Calculated properties

According to r²SCAN, OsTh2Zn in #11 has an Os–Zn nearest-neighbor distance of 2.86 angstrom and a Th–Os nearest-neighbor distance of 2.86 angstrom.
At the r²SCAN level, AlCaPdSi2 in #119 shows a NN Si–Si separation of 2.35 angstrom, an Al–Si nearest-neighbor distance of 2.51 angstrom, a Pd–Si nearest-neighbor distance of 2.51 angstrom and a Ca–Si nearest-neighbor distance of 3.12 angstrom.
According to r²SCAN, Ga7Pt4Sr3 in #12 has a Pt–Ga nearest-neighbor distance of 2.54 angstrom, a Sr–Pt nearest-neighbor distance of 3.01 angstrom and a Sr–Ga nearest-neighbor distance of 3.12 angstrom.
At the r2SCAN+rVV10 level, GeTe3Ti in #62 shows a Ge–Te nearest-neighbor distance of 2.72 angstrom and a Ti–Te nearest-neighbor distance of 2.73 angstrom.
According to r²SCAN, RhTaTi3 in #12 has a Ti–Rh nearest-neighbor distance of 2.64 angstrom and a Ti–Ta nearest-neighbor distance of 2.79 angstrom.
According to r2SCAN+rVV10, Br6KNb in #216 has a Nb–Br nearest-neighbor distance of 2.52 angstrom and a K–Br nearest-neighbor distance of 3.66 angstrom.
At the r2SCAN+rVV10 level, K5AuO2Te in P4/mmm shows an Au–O nearest-neighbor distance of 2.00 angstrom, a K–O nearest-neighbor distance of 2.59 angstrom and a K–Te nearest-neighbor distance of 3.59 angstrom.
According to r2SCAN+rVV10, La2EuGe2S8 in Cc has a Ge–S nearest-neighbor distance of 2.19 angstrom, a La–S nearest-neighbor distance of 2.85 angstrom and a Eu–S nearest-neighbor distance of 2.91 angstrom.
According to r2SCAN+rVV10, Cd6Sb12Sr11 in #12 has a Cd–Sb nearest-neighbor distance of 2.79 angstrom, a NN Sb–Sb separation of 2.82 angstrom and a Sr–Sb nearest-neighbor distance of 3.26 angstrom.
According to r²SCAN, Ca2CuPt3 in #194 has a Pt–Cu nearest-neighbor distance of 2.63 angstrom and a Ca–Pt nearest-neighbor distance of 3.07 angstrom.
According to r²SCAN, Ac2BiHO in I-4m2 has an Ac–H nearest-neighbor distance of 2.53 angstrom, an Ac–O nearest-neighbor distance of 2.53 angstrom and an Ac–Bi nearest-neighbor distance of 3.62 angstrom.
At the r²SCAN level, CaGeNi in #129 shows a Ni–Ge nearest-neighbor distance of 2.41 angstrom and a Ca–Ni nearest-neighbor distance of 2.97 angstrom.
According to r²SCAN, BaIn2Mg3 in #12 has a NN In–In separation of 2.83 angstrom, a Mg–In nearest-neighbor distance of 2.91 angstrom and a Ba–In nearest-neighbor distance of 3.68 angstrom.
At the r2SCAN+rVV10 level, Br2CdCsI in #11 shows a Cd–Br nearest-neighbor distance of 2.56 angstrom, a Cd–I nearest-neighbor distance of 2.73 angstrom and a Cs–Br nearest-neighbor distance of 3.61 angstrom.
At the r²SCAN level, BaCdScF7 in Cmcm shows a Sc–F nearest-neighbor distance of 2.02 angstrom, a Cd–F nearest-neighbor distance of 2.30 angstrom and a Ba–F nearest-neighbor distance of 2.76 angstrom.
According to r²SCAN, In2O3 in #194 has an In–O nearest-neighbor distance of 2.03 angstrom.